1. calcium lead tin oxide (CaPbSn2O6) [#121]: PBE+D3 formation energy -1.73 eV per atom
2. tantalum niobium nitride (TaNb6N7) [#148]: optB88-vdW (remark: doubtful: it includes the strain energy of another functional's geometry) formation energy -1.35 eV per atom
3. LiSrNb2O6 [Cmmm]: MACE-MPA-0 (machine-learned potential) formation energy -2.73 eV per atom
4. NaLiFe2F6 [Amm2]: PBEsol formation energy -2.22 eV per atom
5. aluminum gallium zinc oxide (AlGaZnO4) [#160]: PBE formation energy -2.02 eV per atom
6. NbHf3Se2Te6 [#156]: vdW-DF2 (remark: doubtful: it includes the strain energy of another functional's geometry) formation energy -0.59 eV per atom
7. ordered K1.5Na0.5WO3 [#147]: MS2 formation energy -1.77 eV per atom
8. VTiCN [#123]: PET-OMAD-S (machine-learned potential) formation energy -1.13 eV per atom
9. SnSi5C6 [#156]: MACE-MPA-0+D3(BJ) (machine-learned potential) formation energy -0.08 eV per atom
10. titanium tungsten tantalum carbide (TiWTaC3) [#156]: MS2 (remark: doubtful: it includes the strain energy of another functional's geometry) formation energy -0.45 eV per atom
11. niobium tungsten silicide (NbWSi4) [#38]: PBEsol formation energy -0.26 eV per atom
12. Zn2PtGa intermetallic [#216]: SevenNet-0 (machine-learned potential) formation energy -0.30 eV per atom
13. GeBiSb3Te7 [#156]: SCAN (remark: doubtful: it includes the strain energy of another functional's geometry) formation energy -0.10 eV per atom
14. Mn3Al intermetallic [#139]: PBE formation energy -0.16 eV per atom
15. PdNiSn2 intermetallic [#26]: PBEsol (remark: doubtful: it includes the strain energy of another functional's geometry) formation energy -0.34 eV per atom
16. niobium carbide (NbC) [#187]: PBE formation energy -0.20 eV per atom; vs experimental value: NbC (Fm-3m): formation enthalpy = -140.45 kJ/mol, or -0.72782 eV/atom (298 K)